Simulation summary

| crystal | symmetry | system | theory | remark | result |
|---|---|---|---|---|---|
| amorphous InGaZnO4 generated with a cooling rate of 3 K/ps | - | O atom (bonded to 1 In, 1 Ga and 1 Zn; 3.38 Å from the defect) at an O vacancy holding two H (charge 0; as two H on metals; the missing O was bonded to 2 In and 1 Ga; nearest metals Ga at 1.9 Å, In at 2.0 Å, In at 2.5 Å, Zn at 3.1 Å and Ga at 3.4 Å) | LAK on r²SCAN geometries | such values missed their lab check; a learned potential made the glass | nuclear quadrupole coupling constant C_Q of ¹⁷O 5.25 MHz |
| amorphous In-Ga-Zn oxide (In:Ga:Zn = 1:1:2) | - | In atom (bonded to 5 O; 3.10 Å from the defect) at interstitial H (charge -1; as a hydroxyl; nearest metals Ga at 2.3 Å, Zn at 2.4 Å, Zn at 2.5 Å, Zn at 2.5 Å and In at 3.1 Å) | HSE06 on r²SCAN geometries | such values missed their lab check, which had only other elements; a learned potential made the glass; it may ionize in a larger cell; metals trap two of the electrons, and in HSE06 such forms are almost never as stable as charge +1 | ¹¹⁵In C_Q -293 MHz |
| Si | - | Cu(i) migration, path: the lowest for long-range travel, charge +1 | PBEsol | the same calculation in r2SCAN missed its lab check | pressure derivative of the migration barrier, dE_m/dP 3.8 Å^3; rate of change of the diffusion barrier with equibiaxial tensile strain in the (001) plane -27 meV/%; strain coefficient of the migration energy under uniaxial tension along [110] -12 meV/% |
| alpha-quartz O2Si | P3_221 | C at the Si position paired with Cu at an interstitial site, charge state +1, C2 symmetry | HSE06 at r²SCAN's lattice | the structure may be metastable in r2SCAN | mean C–O distance (defect C to 2 O neighbours) 1.353 Å |
| Mo (110), bare | - | MoOF4 adsorbed on a full inhibitor layer of aniline (bound by aniline → C6H6N* + ½ H2; 2.6 per nm²), less one molecule per cell,, slab cell with a surface area of 1.54 nm² | r²SCAN+rVV10 | not checked against measurements | E_ads of the molecule (negative = bound) -4.89 eV |
| ZrO2 | P42/nmc | tetragonal structure, in tension along [001], other stresses relaxed | r2SCAN | - | ε_trans along [100] at ε_axial = +1% -0.1 %; ε_trans along [100] at ε_axial = +2.5% -0.2 % |
| CoSi | P213 | Ni on Co's site | r2SCAN | - | point-defect relaxation volume from a 216-site supercell calculation 0.7 Å^3; shortest defect–Si distance 2.32 Å; QTAIM charge of the Ni defect atom -0.42 e |
| HCl on clean amorphous HfO2 | - | molecular adsorption, coverage 0.84 nm⁻² | r²SCAN+rVV10 | one small patch, and a learned potential made the glass; at best metastable, as a reacted form is lower in r2SCAN+rVV10 | Q_Bader(adsorbate), net 0.04 e; vacuum energy level shift on adsorption -0.29 eV |
| amorphous MoO3 with 4.1 OH per nm² (a model of molybdenum's native oxide) | - | H2O adsorbed on a full inhibitor layer of (dimethylamino)trimethylsilane (bound by SiMe3(NMe2) + H* → SiC3H9* + C2H7N; 2.7 per nm²), 1.46 nm² cell, gas at 10 Pa | transition-state theory on optB88-vdW//r²SCAN+rVV10 | r2SCAN+rVV10 missed its lab check on layers' densities and losses; one patch of a glass that a learned potential made | log10 of the equilibrium fractional coverage by the intact molecule at 250 °C, ignoring reactions -8.1 |
| O vacancy near the amorphous HfO2/amorphous InGaZn4O7 interface | - | d_int = 5.4 Å (in a-HfO2, from interface #1) | HISS | one site in one model; one charge is only metastable; the glass itself may hold the carrier; the same calculation in HSE06 missed its lab check | (+1/0) charge transition level above the a-InGaZn4O7 VBM 4.08 eV |
| AlHMe2 adsorbed on bare Ge(100), with buckled dimers (p(2×2)) | - | molecular adsorption, coverage 0.78 nm⁻² | ωB97M-V//r²SCAN+rVV10 | the same calculation in r2SCAN+rVV10 missed its lab check; counts from the monomer, though the vapour can be largely dimers; at best metastable, as a reacted form is lower in r2SCAN+rVV10 | electronic adsorption energy ΔE_ads, exothermic negative -1.10 eV |
| W (110), bare | - | full inhibitor layer of octylphosphonic acid (bound by OctPO3H2 → PC8H18O3* + ½ H2), 1.48 nm² supercell, coverage of 5.4 molecules/nm² | RPBE//r²SCAN+rVV10 | r2SCAN+rVV10 missed its lab check on layers' densities and losses; its electronic state is in doubt | total reaction energy of the layer divided by its number of molecules -0.36 eV; ΔE for re-adding the most weakly bound molecule to the layer 1.19 eV |
| NZr | Fm-3m | vacancy-assisted Zn migration, substituting for N, as a complex with a vacant N site | optB86b-vdW on r²SCAN geometries | the same calculation in r2SCAN missed its lab check | diffusion activation energy at constant vacancy concentration 2.93 eV |
| Ru(tmm) adsorbed on Al-terminated RuAl(100) | - | tmm: trimethylenemethane | rev-vdW-DF2 | this method missed its lab check | formation energy, ΔE_form, using solid Ru, CH4 gas and H2 gas as references 3.99 eV |
| O vacancy near the interface of HfO2/SiO2 on Si(001) (model 2) | - | 0.8 Å into the amorphous SiO2 from interface 1, the upper (001) face of Si against SiO2, total charge 0, reaction: Si-Si + H2O → Si-OH + H-Si | HSE06 | one path at one site in one model; not checked against measurements | ETS − EIS 1.06 eV; reverse energy barrier 2.75 eV; reaction energy (negative = exothermic) -1.69 eV |
| h-BN-like AlN with 16.7% Er substitution on the cation sublattice, layers constrained to be planar | - | no applied stress, one SQS realization with cell contents Al40Er8N48 | r²SCAN+rVV10 | - | mean Al charge state from Bader partitioning, positive for electron loss 2.51 e; mean Er charge state from Bader partitioning, positive for electron loss 1.89 e; mean N charge state from Bader partitioning, positive for electron loss -2.41 e |
| NiAl | Pm-3m | free-standing 3.04 nm thick (110) film, 15 atomic layers, with 8.6 F atoms/nm² adsorbed in an ordered layer on the top face, 300 K, current along [001], by projection on atomic spheres | r2SCAN | - | fraction of the ballistic conductance carried by the adsorbed F atoms 0.6 %; relative contribution of atomic layer 1 from the top (aluminum and nickel) to the ballistic conductance 6.9 %; relative contribution of atomic layer 2 from the top (aluminum and nickel) to the ballistic conductance 6.5 %; relative contribution of atomic layer 3 from the top (aluminum and nickel) to the ballistic conductance 5.7 %; relative contribution of atomic layer 4 from the top (aluminum and nickel) to the ballistic conductance 6.1 %; relative contribution of atomic layer 5 from the top (aluminum and nickel) to the ballistic conductance 6.3 % |
| the reaction Ta(CH3)3Cl2(g) + 5 AlI3(g) → Ta(s) + 3 Al(CH3)I2(g) + 2 AlClI2(g) + 5/2 I2(g) | - | - | ωB97M-V with measured sublimation enthalpies | this method missed its lab check | reaction enthalpy ΔH at T = 298 K 3.09 eV |
| reaction Ti(N(CH3)2)2(NH3)(Cp)* → Ti(N(CH3)2)2(NH2)(Cp)* + H* on N/Ti-terminated TiN(100) | - | - | r²SCAN+rVV10//rev-vdW-DF2 | the same calculation in rev-vdW-DF2 missed its lab check; the barrier may be too low, as DFT didn't follow the whole path | energy barrier for the surface reaction from the adsorbed initial state 0.90 eV |
| (001)-oriented ferroelectric BaTiO3 film (P4mm) sandwiched between short-circuited TiN(001) electrodes | - | 16 cation planes thick, ending in TiO2 below and BaO above, rock-salt TiN strained to fit the film, abrupt single-domain model | r²SCAN+rVV10 | not checked against measurements; the electrode is strained by up to 6.1% | energy difference between the two polarisation directions (upward minus downward) 1.01 J/m^2 |
| wurtzite AlN with C on 4.17% of the anion sites and O on 4.17% of the anion sites | - | stress-free, Al48C2N44O2 cell | r²SCAN+rVV10 | this method missed its lab check | ion-clamped dielectric constant perpendicular to c 4.24; ε∞ parallel to c 4.45 |
| Al2Pd5Y | I4/mmm | structure optimized with r2SCAN | PBEsol + Boltzmann transport with a constant relaxation time | the same calculation in r2SCAN missed its lab check on Hall coefficients for a constant mean free path; the mean Hall coefficient's sign depends on the scattering that is assumed; so anisotropic that a polycrystal's value can lie far from the mean | ordinary low-field Hall coefficient RH for B ∥ a at 295 K (negative for electrons) -5.37 ×10⁻¹⁰ m³/C; low-field ordinary Hall coeff. (295 K, B ∥ c, n-type negative) 0.952 ×10⁻¹⁰ m³/C; ordinary RH at 295 K (low-field limit, directional average, negative if electron-like) -3.26 ×10⁻¹⁰ m³/C |
| free pair of neutral sulfur and chlorine atoms | - | lowest-energy spin-unrestricted solution found | scalar-relativistic ωB97M-V | unlike r2SCAN's | net number of unpaired spins at a separation of 0.7 Å 1 |
| gas-phase dissociative ionization e⁻ + BH2(vinyl) → BH(vinyl)⁺ + H + 2 e⁻ | - | - | PBE0-D3(BJ)//ωB97X-D3(BJ) | not checked against measurements | 0 K thermochemical threshold energy 11.27 eV |
| complex of Nb_W and a nearby H adatom in unsupported monolayer 2H-WS2 | - | - | HSE06 | the same atoms are lower as another defect; a charge is only barely stable; such values missed their lab check | transition level ε(0/-) measured from the VBM 2.36 eV; transition level ε(0/-) measured down from the CBM 0.01 eV; charge-state transition energy E(0/-1) on the absolute vacuum scale -3.76 eV |
| gaseous Nb(OEt)3⁻ | - | doublet, anion of: triethoxoniobium | r²SCAN-D4//ωB97X-D3(BJ) | the ion is at best metastable | electronic energy of the S = 3/2 state relative to the S = 1/2 state 0.03 eV |
| Ga3Hf2 | Fdd2 | at the r2SCAN equilibrium geometry, lattice constants ordered c < a < b | r²SCAN+SOC | - | vF (Fermi-surface average) 4.71 ×10⁵ m/s |
| dissociation of adsorbed CH3CH into adsorbed CH3C and H on the Co/Si-terminated CoSi2(110) surface | - | - | optB88-vdW//rev-vdW-DF2 | the same calculation in rev-vdW-DF2 missed its lab check; a much lower path may exist | energy barrier for the surface reaction from the adsorbed initial state 1.30 eV |
| 2H-MoS2 | - | Sc at the Mo position | G₀W₀@r²SCAN + r²SCAN+rVV10 relaxation energies | less sure for a partly filled d or f shell; not converged with the cell's size; not checked against measurements | transition level ε(-/2-) measured from the VBM 0.89 eV |
| gas-phase reaction Hf(CH3O)(MeCp)2(CH3) + SiH3NHSiH3 → Hf(N(SiH3)2)(CH3O)(MeCp)2 + CH4 | - | second reactant: a molecular model of an imide bridge; surface modeled: silicon nitride | transition-state theory with Eckart tunneling on ωB97M-V//ωB97X-D3(BJ) | not checked against measurements | base-10 logarithm of the high-pressure-limit probability of reaction per collision at 100 °C -20.6; base-10 logarithm of the high-pressure-limit probability of reaction per collision at 200 °C -18.1; base-10 logarithm of the high-pressure-limit probability of reaction per collision at 300 °C -16.4; base-10 logarithm of the high-pressure-limit probability of reaction per collision at 400 °C -15.2 |
| the gas-phase ion-pair formation e⁻ + GeMeBr2 → GeBr2⁻ + CH3⁺ + e⁻ | - | - | ωB97M-V//ωB97X-D3(BJ) | not checked against measurements | 0 K thermochemical threshold energy 9.40 eV |
| one In atom on free-standing monolayer 1T-HfSe2 with two Se vacancies, one in each face and as close as they can be | - | where it lands, in a periodic sheet of 46 atoms | r²SCAN+rVV10 | - | HOMO energy relative to the vacuum level on the atom's side -4.79 eV; lowest unoccupied eigenvalue aligned to the electrostatic vacuum potential on the atom's side -4.69 eV |